Calculated properties

crystal & symmetry & case & measured & theory & remark & result \\
\hline
2H-molybdenum ditelluride & P6$_{3}$/mmc & +1.5% strain along [11$\bar{2}$0], no Poisson relaxation & - & r²SCAN+rVV10 & - & strain energy per atom 2.057 meV per atom; uniaxial tensile stress (negative in compression) 1.805 GPa \\
hafnium titanate & I4$_{1}$md & biaxially strained by +2.25% in the (001) plane, cell otherwise fixed & - & DFT (PBEsol) & - & average electron effective mass 1.30 mₑ \\
Sn$_{2}$SO & - & nanosheet, biaxial strain ε$_{∥}$ = +1% & - & PBE+D3(BJ) & doubtful & VBM depth below vacuum 5.06 eV \\
IrCo$_{7}$ & Fmmm & - & - & rev-vdW-DF2 & doubtful: it includes the strain energy of another functional's geometry & enthalpy of formation 0.04 eV per atom \\
AgCd$_{2}$AlS$_{4}$ & Pmn2$_{1}$ & biaxially strained by +3% in the (001) plane, cell otherwise fixed & - & MACE-MPA-0 (machine-learned potential) & - & strain energy per atom 14.92 meV per atom; average of the two in-plane principal stresses (tension taken as positive) 3.104 GPa \\
HfVO4 & P4/mmm & - & - & TPSS & - & N(E) within ~0.2 eV of E$_{F}$ 0.270 states/eV per atom; spin polarization around the Fermi energy 99.89 %; max. atomic spin moment m$_{s}$ 1.055 Bohr magnetons \\
Cu$_{3}$NbSe$_{3}$S & R3m & biaxially strained by +2% in the (11$\bar{2}$0) plane & - & r2SCAN meta-GGA & - & lattice constant c 10.08 angstrom; D$_{calc}$ 5.035 g cm⁻³; average nearest-neighbor distance 2.368 angstrom; d$_{min}$(Cu–first shell) 2.323 angstrom; largest Cu–ligand distance in the first coordination shell 2.501 angstrom; ε$_{⊥}$ (normal to the (11$\bar{2}$0) plane) -1.190 % \\
rock-salt VC & Fm-3m & - & - & PET-OMat-S (machine-learned potential) & - & longitudinal sound velocity v$_{l}$ (polycrystalline) 9.835 km s⁻¹; transverse acoustic velocity v$_{T}$ in polycrystalline form 6.088 km s⁻¹; θ$_{D}$^el 960.7 K \\
Ni4Si2P & Pnma & - & - & DFT (PBE) & - & max. atomic spin moment m$_{s}$ 0.000 Bohr magnetons \\
MnFeCoPd & Amm2 & +1.5% biaxial strain in the (001) plane & - & DFT (PBE) & - & largest Mn–ligand distance in the first coordination shell 3.195 angstrom; ε$_{⊥}$ (normal to the (001) plane) -1.195 % \\
WRhCo$_{2}$ & P4/mmm & keeping the TaRhCo$_{2}$ lattice & - & DFT (PBE) & - & N(E) within ~0.2 eV of E$_{F}$ 0.611 states/eV per atom; average band velocity magnitude at E$_{F}$ 2.895 10⁵ m/s; spin polarization around the Fermi energy -21.62 %; max. atomic spin moment m$_{s}$ 0.464 Bohr magnetons; Drude plasma energy ħω_p averaged over directions 3.828 eV; in-plane Drude plasma frequency 3.721 eV \\
Ge$_{2}$Ga$_{2}$Te$_{5}$ & R3m & - & - & DFT-LDA & - & enthalpy of formation -0.18 eV per atom \\
AgInTe2 & R3m & - & AgInTe2 (chalcopyrite, I-42d): density 6.12 g/cm³ (X-ray) & DFT (PBE) & - & length of lattice vector a 4.669 angstrom; lattice constant c 22.47 angstrom; D$_{calc}$ 5.612 g cm⁻³; average nearest-neighbor distance 2.804 angstrom; d$_{min}$(In–first shell) 2.767 angstrom; largest In–ligand distance in the first coordination shell 2.957 angstrom \\
YSc$_{2}$InN$_{4}$ & I$\bar{4}$m2 & biaxially strained by -1% in the (001) plane & - & PET-OMAD-S+D3(BJ) (machine-learned potential) & - & average volume per atom 11.9 Å³ per atom \\
SiGeN$_{2}$O & P2$_{1}$ & biaxially strained by +1% in the (100) plane & - & DFT (PBEsol) & - & lowest zone-centre optic mode frequency (negative when imaginary) 154.7 cm⁻¹; relative permittivity ε$_{r}$ (electronic contribution, averaged over directions) 3.704; directionally averaged long-wavelength refractive index 1.924 \\
brookite titania & - & biaxially strained by -1.6% in the (010) plane & - & MACE-MPA-0+D3(BJ) (machine-learned potential) & - & strain energy per atom 4.562 meV per atom; average of the two in-plane principal stresses (tension taken as positive) -4.213 GPa \\